Calculated properties

Formula & Case & Method & Remark & Fermi level, counted upwards from the conduction band minimum, at which the ion takes two electrons and parts into a neutral O vacancy and a distant ion (charge +1) [eV] \\
\hline
single Cl-for-O substitution in an amorphous InGaZnO$_{4}$ model obtained by cooling at 3 K ps⁻¹ & O site, original bond lengths Ga–O 1.85 Å, Zn–O 1.96 Å, In–O 2.16 and 2.38 Å & DD-PBE0 & a learned potential made the glass; not checked against measurements; one site in one model & -0.06 \\
substitutional chlorine impurity (Cl_O) in an amorphous oxide of In and Zn in the atomic ratio 2:1 & on the site of a host O formerly bound to In (2.10 Å), In (2.18 Å), In (2.26 Å) and In (2.26 Å) & HISS & a learned potential made the glass; not checked against measurements; one site in one model & 0.43 \\